Relaxed structures from a DFT study of these cases:
- HfCl4 adsorbed on a full inhibitor layer of 1-octanethiol (bound by OctSH → C8H17S* + ½ H2; 5.7 per nm²) on bare Ru(0001)
- the reaction [C8H17S]* + HfCl4 → Cl* + [C8H17S]HfCl3 at a full inhibitor layer of 1-octanethiol (bound by OctSH → C8H17S* + ½ H2; 5.7 per nm²) on bare Ru(0001)
- the reaction HfCl4 → HfCl3* + Cl* at a full inhibitor layer of 1-octanethiol (bound by OctSH → C8H17S* + ½ H2; 5.7 per nm²) on bare Ru(0001)
- HfCl4 adsorbed on a full inhibitor layer of 1-octanethiol (bound by OctSH → C8H17S* + ½ H2; 5.7 per nm²), less one molecule per cell, on bare Ru(0001)
- the reaction [C8H17S]* + HfCl4 → Cl* + [C8H17S]HfCl3 at a full inhibitor layer of 1-octanethiol (bound by OctSH → C8H17S* + ½ H2; 5.7 per nm²), less one molecule per cell, on bare Ru(0001)
- the reaction HfCl4 → HfCl3* + Cl* at a full inhibitor layer of 1-octanethiol (bound by OctSH → C8H17S* + ½ H2; 5.7 per nm²), less one molecule per cell, on bare Ru(0001)

They can include metastable forms and reference structures, such as a clean host or a free molecule. Learned potentials proposed many of the starting structures, and made any amorphous part.

A slab (C64H136Ru100S8), relaxed in r2SCAN+rVV10 with the first 50 atoms held:
308
Lattice="13.485 0 0 -6.7425 11.6784 0 0 0 32.5" pbc="T T F"
Ru 0 1.557 6
Ru 2.697 1.557 6
Ru 5.394 1.557 6
Ru 8.091 1.557 6
Ru 10.788 1.557 6
Ru -1.349 3.893 6
Ru 1.348 3.893 6
Ru 4.045 3.893 6
Ru 6.742 3.893 6
Ru 9.439 3.893 6
Ru -2.697 6.229 6
Ru 0 6.229 6
Ru 2.697 6.229 6
Ru 5.394 6.229 6
Ru 8.091 6.229 6
Ru -4.046 8.564 6
Ru -1.349 8.564 6
Ru 1.348 8.564 6
Ru 4.045 8.564 6
Ru 6.742 8.564 6
Ru -5.394 10.9 6
Ru -2.697 10.9 6
Ru 0 10.9 6
Ru 2.697 10.9 6
Ru 5.394 10.9 6
Ru 1.348 0.779 8.126
Ru 4.045 0.779 8.126
Ru 6.742 0.779 8.126
Ru 9.439 0.779 8.126
Ru 12.136 0.779 8.126
Ru 0 3.114 8.126
Ru 2.697 3.114 8.126
Ru 5.394 3.114 8.126
Ru 8.091 3.114 8.126
Ru 10.788 3.114 8.126
Ru -1.349 5.45 8.126
Ru 1.348 5.45 8.126
Ru 4.045 5.45 8.126
Ru 6.742 5.45 8.126
Ru 9.439 5.45 8.126
Ru -2.697 7.786 8.126
Ru 0 7.786 8.126
Ru 2.697 7.786 8.126
Ru 5.394 7.786 8.126
Ru 8.091 7.786 8.126
Ru -4.046 10.121 8.126
Ru -1.349 10.121 8.126
Ru 1.348 10.121 8.126
Ru 4.045 10.121 8.126
Ru 6.742 10.121 8.126
Ru -0.006 1.552 10.239
Ru 2.692 1.571 10.228
Ru 8.088 1.556 10.234
Ru 4.026 3.884 10.242
Ru 6.747 3.903 10.244
Ru 9.446 3.891 10.238
Ru -2.695 6.223 10.249
Ru 2.692 6.231 10.246
Ru 5.405 6.233 10.232
Ru -1.35 8.566 10.242
Ru 1.357 8.557 10.244
Ru 4.041 8.569 10.227
Ru 6.741 8.563 10.247
Ru -5.406 10.885 10.244
Ru -2.706 10.899 10.229
Ru -0.012 10.907 10.232
Ru 5.393 10.88 10.235
Ru 5.39 1.559 10.271
Ru 10.785 1.555 10.25
Ru -1.356 3.909 10.256
Ru 1.382 3.878 10.292
Ru -0.003 6.223 10.274
Ru 8.094 6.227 10.25
Ru -4.045 8.566 10.254
Ru 2.71 10.91 10.251
Ru 1.305 0.719 12.302
Ru 4.075 0.726 12.316
Ru 6.734 0.792 12.326
Ru 9.445 0.768 12.325
Ru 12.129 0.766 12.31
Ru -0.021 3.072 12.306
Ru 5.43 3.13 12.311
Ru 8.089 3.14 12.294
Ru 10.789 3.126 12.32
Ru 9.437 5.444 12.326
Ru 4.049 5.459 12.278
Ru 6.752 5.463 12.286
Ru -2.713 7.779 12.322
Ru 0.001 7.794 12.309
Ru 2.696 7.773 12.323
Ru 5.413 7.762 12.309
Ru -4.053 10.11 12.284
Ru -1.343 10.135 12.315
Ru 1.323 10.13 12.281
Ru 6.777 10.134 12.285
Ru 4.049 10.155 12.334
Ru -1.298 5.48 12.375
Ru 1.308 5.47 12.355
Ru 8.069 7.814 12.352
Ru 2.697 3.115 12.572
S 2.635 1.251 14.004
S 9.45 6.978 14.041
S 4.081 8.549 13.994
S 8.006 1.668 14.054
S 12.12 2.24 14.065
S 4.152 4.131 14.088
S 0.011 9.556 14.083
S 0.036 5.318 14.357
H 1.078 7.298 15.272
H 6.955 3.298 15.421
H -0.672 7.348 15.489
H -0.448 11.416 15.49
H 3.072 5.577 15.633
C 0.209 6.707 15.571
H -0.377 0.797 15.664
C 7.586 2.446 15.681
H 6.241 9.497 15.659
C -0.017 10.437 15.706
H 2 11.167 15.725
C 2.434 1.104 15.831
C 12.354 1.58 15.771
H 9.422 3.542 15.82
C 3.587 4.625 15.787
C -3.739 6.721 15.834
H 4.938 7.297 15.795
C 4.473 8.284 15.769
H -2.863 6.065 15.875
H 1.858 0.186 15.978
H 11.405 1.106 16.038
H 1.812 1.954 16.119
H 2.85 3.881 16.102
H -2.706 8.58 16.085
H 6.991 1.719 16.241
H 4.428 1.828 16.168
H 8.877 6.175 16.212
H 0.136 3.211 16.318
H 5.526 5.369 16.337
H 3.522 8.245 16.309
C 5.392 9.345 16.338
H -0.713 9.873 16.338
C 1.354 10.535 16.347
C 8.83 2.857 16.44
H 1.817 9.543 16.362
H 4.856 10.298 16.397
H 4.231 0.11 16.456
H -4.406 8.646 16.524
C 3.746 1.082 16.591
H 9.455 1.973 16.614
C -3.507 8.02 16.582
C -0.714 2.665 16.741
H -1.517 3.405 16.828
C 4.739 4.735 16.764
H 5.196 3.75 16.91
H 1.154 5.397 16.995
C 0.376 6.168 16.98
H -0.546 5.673 17.31
H 7.901 4.415 17.607
H 1.68 7.755 17.59
H 6.543 8.048 17.608
C 5.874 8.912 17.72
H 7.508 0.379 17.758
C 8.481 3.499 17.778
C 1.252 11.075 17.77
H 10.007 0.166 17.946
C 0.757 7.281 17.949
H -0.009 8.068 17.928
H 0.396 1.32 18.01
H 3.845 6.283 17.97
C -3.141 7.744 18.037
H 7.442 10.378 17.975
C 3.508 1.368 18.07
C -0.352 2.115 18.116
H 10.345 4.528 18.099
C 4.298 5.294 18.114
H -2.285 7.057 18.066
H 2.995 2.336 18.161
H 7.818 2.826 18.341
H 5.014 8.55 18.303
H 5.515 2.052 18.436
H -1.971 9.524 18.363
H 0.587 10.423 18.353
H 2.812 0.624 18.483
H 3.506 4.656 18.53
H -3.969 7.211 18.526
C 6.57 9.997 18.526
C 2.58 11.194 18.507
H 12.253 1.638 18.567
H 1.067 3.656 18.597
C 9.701 3.816 18.632
H 3.066 10.21 18.554
H 5.889 10.848 18.647
H 6.239 6.022 18.691
H 10.297 2.902 18.761
C -2.796 8.985 18.85
C 4.772 1.402 18.917
H -3.649 9.676 18.859
H 5.223 0.403 18.955
C 0.184 3.19 19.053
H -0.558 3.992 19.15
C 5.442 5.396 19.114
H 5.886 4.404 19.262
H 1.707 6.004 19.393
C 0.978 6.823 19.382
H 0.049 6.402 19.788
H 7.734 8.685 19.774
C 9.128 0.063 19.916
H 8.692 1.069 19.853
H 8.762 5.301 19.877
H 2.403 8.355 19.861
C 6.998 9.491 19.897
C 9.347 4.38 20
H -1.594 7.887 20.25
H 11.148 0.737 20.267
H 1.288 1.859 20.333
C 4.508 1.907 20.329
H 4.038 2.898 20.271
H -2.257 5.367 20.346
H 4.566 6.955 20.314
C 1.471 7.949 20.279
C -2.402 8.63 20.278
H 0.749 8.776 20.255
C 0.549 2.665 20.433
H 6.129 9.029 20.388
H -5.04 11.025 20.351
H 1.639 11.124 20.435
H 8.688 3.674 20.523
C 5.02 5.965 20.461
H 6.503 2.626 20.689
H -1.076 10.281 20.66
C 10.391 0.113 20.762
H 3.771 1.256 20.819
H -3.249 8.13 20.767
C -5.923 10.563 20.816
H 4.085 10.785 20.826
H -0.338 2.204 20.889
H 1.988 4.188 20.917
C 10.564 4.664 20.869
H 4.229 5.333 20.888
H 6.826 11.367 20.929
H 11.144 3.738 20.995
H 6.953 6.716 21.04
C -1.953 9.811 21.127
H -2.736 10.579 21.137
C 5.757 1.996 21.193
H 6.215 1.003 21.282
C 1.094 3.736 21.367
H 0.363 4.549 21.459
C 6.166 6.076 21.457
H 6.625 5.089 21.595
C 1.711 7.537 21.723
H 2.433 6.713 21.758
H 9.772 1.679 22.095
H 9.649 6.161 22.108
H 0.781 7.135 22.147
H -4.806 9.224 22.071
C 10.136 0.647 22.166
C 10.213 5.229 22.238
H 3.17 9.037 22.195
C -5.55 10.022 22.189
H 5.04 3.556 22.483
H -0.857 8.61 22.524
H 1.517 9.533 22.481
H 9.322 0.07 22.623
H 12.186 1.172 22.635
C 5.486 2.559 22.582
H -1.362 6.179 22.608
C 2.206 8.688 22.586
C -1.609 9.407 22.555
H 7.053 9.547 22.635
H 2.184 2.407 22.651
H 5.31 7.629 22.669
H -4.14 11.587 22.704
C 1.446 3.21 22.751
H 9.535 4.538 22.751
C 5.736 6.627 22.81
H 7.499 3.26 22.961
H -2.495 8.966 23.027
H -0.2 11.003 22.951
C 11.365 0.59 23.061
H 4.729 1.943 23.082
C -2.046 5.483 23.102
C -5.016 11.091 23.131
H 0.556 2.749 23.198
H 4.922 6.009 23.208
H 4.977 11.238 23.171
H 0.973 0.182 23.312
H -1.496 4.554 23.28
H 2.886 4.744 23.263
C 6.739 2.637 23.441
H 7.695 7.302 23.448
C -1.091 10.559 23.403
H -1.839 11.349 23.495
H 7.177 1.647 23.588
C 1.983 4.29 23.679
H 1.251 5.089 23.818
C 6.875 6.682 23.819
H 7.277 5.683 24.004
H 11.161 0.983 24.059
H -2.311 5.908 24.072
C 2.345 8.322 24.057
H -4.723 10.672 24.096
H 3.032 7.484 24.189
H 6.532 3.062 24.425
H -0.823 10.232 24.41
H 1.38 8.025 24.476
H 2.721 9.161 24.647
H 2.236 3.89 24.663
H 6.548 7.096 24.774

A slab (C64Cl4H136HfRu100S8), relaxed in r2SCAN+rVV10 with the first 50 atoms held:
313
Lattice="13.485 0 0 -6.7425 11.6784 0 0 0 35" pbc="T T F"
Ru 0 1.557 6
Ru 2.697 1.557 6
Ru 5.394 1.557 6
Ru 8.091 1.557 6
Ru 10.788 1.557 6
Ru -1.349 3.893 6
Ru 1.348 3.893 6
Ru 4.045 3.893 6
Ru 6.742 3.893 6
Ru 9.439 3.893 6
Ru -2.697 6.229 6
Ru 0 6.229 6
Ru 2.697 6.229 6
Ru 5.394 6.229 6
Ru 8.091 6.229 6
Ru -4.046 8.564 6
Ru -1.349 8.564 6
Ru 1.348 8.564 6
Ru 4.045 8.564 6
Ru 6.742 8.564 6
Ru -5.394 10.9 6
Ru -2.697 10.9 6
Ru 0 10.9 6
Ru 2.697 10.9 6
Ru 5.394 10.9 6
Ru 1.348 0.779 8.126
Ru 4.045 0.779 8.126
Ru 6.742 0.779 8.126
Ru 9.439 0.779 8.126
Ru 12.136 0.779 8.126
Ru 0 3.114 8.126
Ru 2.697 3.114 8.126
Ru 5.394 3.114 8.126
Ru 8.091 3.114 8.126
Ru 10.788 3.114 8.126
Ru -1.349 5.45 8.126
Ru 1.348 5.45 8.126
Ru 4.045 5.45 8.126
Ru 6.742 5.45 8.126
Ru 9.439 5.45 8.126
Ru -2.697 7.786 8.126
Ru 0 7.786 8.126
Ru 2.697 7.786 8.126
Ru 5.394 7.786 8.126
Ru 8.091 7.786 8.126
Ru -4.046 10.121 8.126
Ru -1.349 10.121 8.126
Ru 1.348 10.121 8.126
Ru 4.045 10.121 8.126
Ru 6.742 10.121 8.126
Ru -0.002 1.55 10.232
Ru 2.688 1.574 10.223
Ru 8.091 1.572 10.246
Ru -1.354 3.903 10.246
Ru 4.03 3.893 10.233
Ru 0.002 6.236 10.243
Ru 2.692 6.234 10.24
Ru 8.092 6.213 10.18
Ru 5.403 6.254 10.248
Ru -4.029 8.573 10.23
Ru 4.053 8.57 10.235
Ru 6.74 8.567 10.249
Ru -2.704 10.906 10.232
Ru -0.008 10.902 10.223
Ru 5.393 10.89 10.24
Ru 5.39 1.565 10.264
Ru 10.778 1.564 10.258
Ru 1.378 3.876 10.279
Ru 6.755 3.887 10.263
Ru 9.419 3.882 10.265
Ru -2.689 6.228 10.256
Ru 1.341 8.546 10.259
Ru -1.334 8.563 10.255
Ru -5.391 10.883 10.257
Ru 2.713 10.908 10.253
Ru 8.082 7.765 12.219
Ru 1.353 0.762 12.263
Ru 4.071 0.751 12.304
Ru 6.721 0.776 12.303
Ru 9.454 0.761 12.328
Ru 12.112 0.806 12.3
Ru -0.007 3.085 12.3
Ru 5.395 3.111 12.298
Ru 10.808 3.124 12.311
Ru -1.36 5.437 12.314
Ru 1.379 5.451 12.308
Ru 4.059 5.469 12.274
Ru 6.77 5.479 12.277
Ru 9.475 5.494 12.306
Ru -2.718 7.748 12.321
Ru 2.735 7.782 12.316
Ru -4.016 10.103 12.342
Ru -1.325 10.145 12.283
Ru 1.342 10.131 12.282
Ru 4.042 10.153 12.32
Ru 6.75 10.169 12.345
Ru 5.412 7.783 12.389
Ru 8.056 3.177 12.523
Ru -0.002 7.773 12.531
Ru 2.689 3.15 12.557
S 2.598 1.364 14.025
S 8.01 1.428 14.062
S 12.088 2.331 14.081
S 4.1 4.143 14.095
S 0.066 5.995 14.088
S 4 8.561 14.061
S -0.013 9.582 14.055
S -3.686 6.787 14.293
Cl 7.391 4.658 14.437
Hf 7.906 8.492 14.606
Cl 6.593 10.552 14.776
Cl -3.694 10.011 14.922
H 6.63 2.629 15.561
H 2.969 5.582 15.602
H 1.268 7.344 15.571
H -0.968 11.097 15.576
C 7.387 1.867 15.75
H -2.18 5.47 15.673
C 0.335 6.805 15.731
H 12.591 0.842 15.844
H 10.878 1.262 15.821
C 2.098 1.364 15.803
C 11.889 1.671 15.784
C 3.463 4.622 15.764
H -0.461 7.543 15.775
C -0.466 10.142 15.754
H 1.438 0.498 15.886
H 1.502 2.271 15.935
C -3.084 6.042 15.885
C 3.884 8.195 15.884
H 2.702 3.884 16.023
H 4.53 7.327 16.01
H 2.85 7.897 16.049
H 6.896 0.972 16.124
H 9.591 5.353 16.143
H -1.22 9.447 16.128
H 9.121 3.06 16.157
H 1.463 10.946 16.226
H 5.302 5.444 16.536
H 5.266 9.688 16.533
H 3.803 0.336 16.581
H 3.963 2.082 16.608
H -0.396 3.234 16.607
Cl 7.159 7.405 16.648
C 8.476 2.347 16.683
C 0.727 10.269 16.674
C 3.256 1.264 16.772
C 4.551 4.699 16.817
H -1.958 7.62 16.825
H -3.667 7.908 16.755
H 1.228 9.302 16.77
C 4.293 9.307 16.828
H 3.592 10.146 16.763
C -1.307 2.684 16.867
H 11.377 3.427 16.93
H 5.087 3.745 16.872
C -2.926 7.128 16.938
H 9.108 1.498 16.967
H 1.124 5.2 16.961
C 0.364 5.985 17.006
H -0.597 5.493 17.17
H 7.452 3.959 17.678
C 7.907 2.997 17.944
H 6.533 0.047 17.967
H 1.634 7.421 17.98
H -0.345 1.214 18.106
H 3.421 5.989 18.118
H -0.073 7.764 18.124
C 0.314 10.766 18.056
C 2.764 1.286 18.216
C -1.109 1.995 18.213
C 3.954 5.032 18.182
C 0.66 6.948 18.158
H 5.004 7.869 18.241
C 4.419 8.794 18.26
H 2.087 0.438 18.386
H 2.162 2.19 18.38
H 7.099 2.372 18.35
H 3.195 4.28 18.439
C -3.093 6.709 18.394
H 11.454 1.476 18.505
H 9.408 6.243 18.529
H -0.417 10.071 18.492
H 2.243 11.578 18.546
H 9.784 3.809 18.598
H -2.342 5.96 18.679
H 3.44 8.532 18.678
H 6.049 10.119 18.667
H 4.649 2.004 18.949
C 8.972 3.198 19.012
H 0.227 3.48 18.989
H 5.765 5.828 19.035
H -2.038 8.464 19.04
H -3.781 8.637 19.04
C 1.495 10.915 19.001
H 1.986 9.943 19.117
H 4.41 0.281 19.181
C 3.9 1.251 19.23
C 5.13 9.788 19.169
H 9.42 2.226 19.256
C -0.688 2.963 19.306
C 4.98 5.11 19.306
C -2.971 7.939 19.291
H 4.516 10.686 19.308
H -1.45 3.744 19.418
H 5.481 4.14 19.413
H 1.416 5.574 19.642
C 0.659 6.363 19.562
H -0.306 5.886 19.77
H 8.025 4.819 20.075
H 7.397 0.759 20.272
C 8.47 3.84 20.297
H 6.113 8.297 20.348
H 1.902 7.911 20.39
C 1.123 11.45 20.375
H 0.309 1.509 20.538
H 3.868 6.49 20.521
H 0.184 8.245 20.481
C 5.496 9.19 20.518
C 4.354 5.512 20.636
C 0.929 7.445 20.6
C 3.446 1.523 20.657
C -0.444 2.299 20.652
H 2.903 2.478 20.679
H 7.66 3.229 20.719
H 9.833 0.504 20.848
C -2.975 7.667 20.787
H 0.362 10.799 20.827
H 10.363 4.646 20.912
H 3.552 4.804 20.888
H 7.112 10.558 20.885
H 2.723 0.758 20.97
H 12.122 1.793 20.981
H -2.195 6.932 21.024
H 4.589 8.838 21.029
H -3.928 7.209 21.082
H 5.371 2.255 21.266
C 9.576 4.005 21.331
H -1.803 9.405 21.262
C 2.32 11.547 21.309
H 0.918 3.793 21.381
H -3.532 9.655 21.418
C 6.247 10.151 21.427
H 2.778 10.554 21.416
H 10.048 3.03 21.514
H 6.174 6.243 21.523
C -2.731 8.928 21.61
H 5.069 0.59 21.725
C 4.596 1.578 21.652
C 0.008 3.282 21.722
H 5.609 11.011 21.664
H -0.75 4.068 21.838
C 5.344 5.576 21.791
H 5.793 4.586 21.944
C 0.914 6.96 22.041
H 1.664 6.17 22.172
H -0.055 6.495 22.265
H 8.609 5.547 22.478
H 7.387 8.66 22.469
H 8.266 1.411 22.573
C 8.721 0.42 22.685
C 9.111 4.589 22.657
C 6.728 9.502 22.718
H 2.164 8.521 22.825
H 1.03 1.848 22.946
H 3.722 3.045 22.948
H 4.287 7.053 22.936
H 0.452 8.886 22.868
C 4.175 2.05 23.037
C 1.18 8.083 23.035
H 10.706 1.152 23.149
C 0.276 2.634 23.071
H 8.351 3.931 23.097
C 4.719 6.056 23.094
C -2.621 8.671 23.108
H -5.181 10.935 23.106
H 1.214 11.463 23.149
H -2.473 5.457 23.223
H 5.871 9.069 23.247
H -1.88 7.882 23.279
H 3.386 1.394 23.423
H -0.633 2.126 23.416
H 3.878 5.402 23.355
H -3.575 8.277 23.48
C 9.94 0.51 23.593
H 6.134 2.744 23.648
C 10.259 4.781 23.638
H -1.253 10.286 23.562
C -6.026 10.477 23.629
H -2.949 10.719 23.75
H 3.646 11.202 23.744
H 1.656 4.134 23.807
H 10.754 3.829 23.85
C -2.226 9.913 23.893
H 6.796 11.287 23.945
C 5.334 2.097 24.021
H 6.553 6.755 24.013
C 0.738 3.632 24.124
H 5.762 1.103 24.171
C 5.712 6.098 24.247
H -0.017 4.405 24.287
H 6.116 5.104 24.45
C 1.12 7.624 24.484
H -5.638 9.989 24.526
H 9.69 0.92 24.574
H 9.921 5.202 24.587
H 1.86 6.843 24.677
H 0.136 7.208 24.721
H 5.024 2.479 24.996
H -2.158 9.713 24.964
H 0.937 3.148 25.082
H 5.248 6.464 25.165
H 1.309 8.446 25.177

A slab (C64Cl4H136HfRu100S8), relaxed in r2SCAN+rVV10 with the first 50 atoms held:
313
Lattice="13.485 0 0 -6.7425 11.6784 0 0 0 35" pbc="T T F"
Ru 0 1.557 6
Ru 2.697 1.557 6
Ru 5.394 1.557 6
Ru 8.091 1.557 6
Ru 10.788 1.557 6
Ru -1.349 3.893 6
Ru 1.348 3.893 6
Ru 4.045 3.893 6
Ru 6.742 3.893 6
Ru 9.439 3.893 6
Ru -2.697 6.229 6
Ru 0 6.229 6
Ru 2.697 6.229 6
Ru 5.394 6.229 6
Ru 8.091 6.229 6
Ru -4.046 8.564 6
Ru -1.349 8.564 6
Ru 1.348 8.564 6
Ru 4.045 8.564 6
Ru 6.742 8.564 6
Ru -5.394 10.9 6
Ru -2.697 10.9 6
Ru 0 10.9 6
Ru 2.697 10.9 6
Ru 5.394 10.9 6
Ru 1.348 0.779 8.126
Ru 4.045 0.779 8.126
Ru 6.742 0.779 8.126
Ru 9.439 0.779 8.126
Ru 12.136 0.779 8.126
Ru 0 3.114 8.126
Ru 2.697 3.114 8.126
Ru 5.394 3.114 8.126
Ru 8.091 3.114 8.126
Ru 10.788 3.114 8.126
Ru -1.349 5.45 8.126
Ru 1.348 5.45 8.126
Ru 4.045 5.45 8.126
Ru 6.742 5.45 8.126
Ru 9.439 5.45 8.126
Ru -2.697 7.786 8.126
Ru 0 7.786 8.126
Ru 2.697 7.786 8.126
Ru 5.394 7.786 8.126
Ru 8.091 7.786 8.126
Ru -4.046 10.121 8.126
Ru -1.349 10.121 8.126
Ru 1.348 10.121 8.126
Ru 4.045 10.121 8.126
Ru 6.742 10.121 8.126
Ru -0.003 1.546 10.227
Ru 2.687 1.571 10.225
Ru 8.089 1.571 10.25
Ru 4.029 3.892 10.235
Ru 2.695 6.228 10.234
Ru 8.095 6.212 10.181
Ru 5.402 6.251 10.248
Ru -4.027 8.568 10.232
Ru -1.35 8.566 10.24
Ru 1.358 8.554 10.242
Ru 4.048 8.566 10.235
Ru -2.703 10.906 10.235
Ru -0.009 10.905 10.227
Ru 5.392 10.882 10.237
Ru 5.387 1.564 10.268
Ru 10.777 1.562 10.254
Ru -1.357 3.908 10.254
Ru 1.374 3.881 10.286
Ru 6.752 3.885 10.262
Ru 9.422 3.882 10.272
Ru -2.692 6.216 10.254
Ru 0.001 6.222 10.265
Ru 6.741 8.565 10.25
Ru -5.39 10.877 10.257
Ru 2.711 10.908 10.257
Ru 8.079 7.76 12.222
Ru 4.067 0.75 12.308
Ru 1.35 0.755 12.26
Ru 6.715 0.772 12.311
Ru 9.453 0.765 12.33
Ru 12.107 0.786 12.285
Ru -0.017 3.071 12.297
Ru 5.391 3.114 12.302
Ru 10.804 3.112 12.322
Ru 1.321 5.475 12.34
Ru 4.049 5.468 12.274
Ru 6.775 5.476 12.274
Ru 9.486 5.49 12.313
Ru -2.689 7.736 12.324
Ru -0.007 7.797 12.308
Ru 2.704 7.772 12.314
Ru -4.011 10.096 12.346
Ru -1.319 10.134 12.289
Ru 1.329 10.128 12.284
Ru 4.035 10.144 12.323
Ru 6.749 10.16 12.347
Ru -1.283 5.471 12.374
Ru 5.409 7.776 12.382
Ru 2.688 3.135 12.543
Ru 8.054 3.168 12.515
S 2.581 1.369 14.028
S 3.983 8.55 14.045
S 7.995 1.428 14.071
S 12.041 2.238 14.078
S 4.083 4.143 14.091
S 0.003 9.454 14.071
S 0.097 5.209 14.34
S -3.671 6.789 14.291
Cl 7.392 4.669 14.431
Hf 7.915 8.494 14.609
Cl 6.59 10.546 14.774
Cl -3.689 10.018 14.906
H 1.184 7.101 15.348
H 6.578 2.648 15.523
H -0.56 7.24 15.466
H -0.972 11.089 15.495
H 2.931 5.578 15.583
C 0.275 6.553 15.597
C 7.335 1.894 15.738
H -2.214 5.445 15.696
C -0.467 10.146 15.718
H 10.755 1.268 15.82
C 2.058 1.379 15.799
C 11.784 1.631 15.794
C 3.425 4.621 15.752
H 1.385 0.522 15.874
H 12.449 0.774 15.886
H 1.471 2.295 15.919
C -3.102 6.047 15.893
C 3.785 8.216 15.864
H 2.659 3.886 16.001
H 4.369 7.308 16.019
H 2.725 7.992 15.987
H 6.843 1.002 16.116
H -1.211 9.458 16.126
H 9.054 3.105 16.152
H 9.549 5.388 16.154
H 1.446 10.996 16.187
H 5.256 5.442 16.542
H 5.234 9.648 16.502
H 3.741 0.331 16.601
H 3.925 2.074 16.617
H -0.467 3.194 16.573
Cl 7.122 7.404 16.626
C 0.719 10.314 16.641
C 8.408 2.394 16.679
H -3.631 7.946 16.731
H 3.581 10.184 16.728
C 3.205 1.267 16.779
C 4.501 4.701 16.818
H -1.93 7.597 16.817
C 4.244 9.315 16.8
H 1.233 9.356 16.755
C -1.386 2.667 16.851
H 11.313 3.427 16.892
H 5.033 3.746 16.887
C -2.917 7.143 16.931
H 9.044 1.554 16.981
C 0.316 5.969 17.002
H 1.069 5.175 17.056
H -0.641 5.491 17.232
H 7.372 4.016 17.65
H 6.487 0.091 17.913
C 7.824 3.056 17.927
H 1.613 7.457 17.856
H -0.086 7.858 17.957
C 0.288 10.822 18.015
H -0.443 1.225 18.139
H 3.36 6.005 18.094
C 0.623 7.028 18.056
C 2.7 1.308 18.219
C 12.286 2.018 18.218
C 3.886 5.046 18.172
H 4.921 7.881 18.236
C 4.347 8.814 18.238
H 7.013 2.433 18.33
H 2.008 0.472 18.39
H 2.112 2.223 18.371
H 3.119 4.3 18.424
C -3.118 6.741 18.387
H 11.358 1.52 18.529
H 9.358 6.33 18.513
H -0.433 10.118 18.454
H 2.202 11.669 18.511
H 9.697 3.87 18.59
H 3.359 8.57 18.646
H -2.413 5.952 18.678
H 5.995 10.113 18.656
H 0.154 3.516 18.946
H 4.593 1.999 18.96
C 8.882 3.263 19.002
H 5.697 5.827 19.038
H -3.663 8.728 18.987
C 1.458 11.004 18.968
H -1.946 8.396 19.091
C 5.058 9.812 19.142
H 1.962 10.041 19.103
H 4.322 0.283 19.204
C 3.828 1.262 19.241
H 4.459 10.725 19.246
H 9.326 2.292 19.254
C -0.768 3.019 19.278
C 4.898 5.123 19.308
C -2.935 7.961 19.285
H -1.521 3.813 19.361
H 5.386 4.148 19.433
C 0.591 6.518 19.49
H 1.303 5.692 19.604
H -0.398 6.1 19.713
H 7.949 4.899 20.054
H 7.343 0.864 20.211
C 8.371 3.912 20.28
H 1.926 8.001 20.294
H 0.237 8.461 20.339
C 1.064 11.554 20.33
H 5.971 8.325 20.383
H 3.805 6.54 20.496
C 0.918 7.614 20.495
C 5.379 9.241 20.515
H 0.204 1.594 20.563
C -0.536 2.4 20.648
C 4.264 5.551 20.625
C 3.367 1.556 20.662
H 2.849 2.525 20.673
H 7.542 3.315 20.687
H 9.769 0.604 20.833
C -3.061 7.699 20.778
H 0.292 10.911 20.775
H 10.275 4.665 20.927
H 3.439 4.866 20.872
H 7.026 10.576 20.868
H 2.62 0.813 20.972
H 12.022 1.924 20.994
H -4.07 7.332 21.008
H 4.452 8.932 21.017
H -2.371 6.894 21.066
H 5.304 2.242 21.291
H 0.859 3.888 21.33
C 9.462 4.049 21.333
H -1.756 9.306 21.35
C 2.246 11.653 21.284
H -3.455 9.741 21.351
C 6.142 10.207 21.408
H 2.697 10.658 21.402
H 9.902 3.062 21.529
H 6.093 6.236 21.531
C -2.756 8.935 21.616
H 5.523 11.09 21.611
C 4.507 1.587 21.67
C -0.067 3.413 21.683
H 4.954 0.588 21.755
H -0.805 4.222 21.763
C 5.239 5.598 21.793
C 0.842 7.173 21.949
H 5.655 4.596 21.965
H 1.516 6.323 22.111
H -0.168 6.804 22.169
H 8.192 1.529 22.535
H 8.545 5.637 22.456
H 7.221 8.714 22.508
C 8.988 4.653 22.647
C 8.627 0.529 22.653
H 2.217 8.634 22.714
H 0.546 9.154 22.72
C 6.589 9.585 22.724
H 3.657 3.084 22.949
H 4.212 7.12 22.904
C 1.195 8.292 22.919
H 0.909 2.001 22.969
C 4.081 2.077 23.047
C 0.174 2.809 23.058
H 8.181 4.036 23.06
C 4.609 6.113 23.08
C -2.808 8.69 23.118
H -5.272 10.97 23.083
H 1.097 11.587 23.098
H 10.618 1.215 23.162
H -2.565 5.406 23.272
H 3.743 5.489 23.334
H 5.713 9.198 23.259
H 3.269 1.445 23.426
H -0.752 2.338 23.412
H -2.165 7.836 23.362
H -3.825 8.395 23.403
C 9.826 0.592 23.589
C 7.344 10.565 23.61
H 6.049 2.721 23.685
C 10.113 4.781 23.665
H -1.333 10.166 23.7
H -2.988 10.773 23.7
H 3.505 11.274 23.749
H 1.589 4.295 23.753
H 10.541 3.803 23.899
C -2.37 9.901 23.929
H 6.708 11.409 23.888
C 5.228 2.096 24.047
H 6.448 6.767 24.023
C 0.652 3.833 24.077
H 5.628 1.09 24.202
H -0.081 4.636 24.199
C 5.583 6.137 24.249
C 1.075 7.88 24.379
H 5.956 5.134 24.467
H -5.783 10.095 24.528
H 9.564 1.008 24.563
H 9.769 5.231 24.599
H 1.736 7.039 24.601
H 0.054 7.567 24.614
H 4.914 2.485 25.017
H -2.437 9.718 25.003
H 0.824 3.383 25.056
H 1.335 8.699 25.052
H 5.116 6.525 25.157
